First-principles data

An O vacancy (VO) in ordered Hf<sub>0.5</sub>Zr<sub>0.5</sub>O<sub>2</sub> in P2<sub>1</sub>, monoclinic (site 2a at 0.43 0.14 0.37) was studied in DD-RSH-CAM (remark: further charges may be stable), where its (2+/+) defect level above the top of the valence band equals 4.25 eV, its (2+/+) defect level below the bottom of the conduction band equals 2.48 eV, its (+/0) defect level above the top of the valence band equals 4.76 eV, its (+/0) defect level below the bottom of the conduction band equals 1.98 eV, its (0/2-) defect level above the top of the valence band equals 5.73 eV and its (0/2-) defect level below the bottom of the conduction band equals 1.01 eV.